{"formula": "PtS3Sn2Te3", "sg": "P3m1, No. 156", "xc": "rVV10", "second-order elastic constant C33 [GPa]": 32.18, "second-order elastic constant C44 [GPa]": 10.50, "Voigt-Reuss-Hill Poisson ratio ν_VRH": 0.339}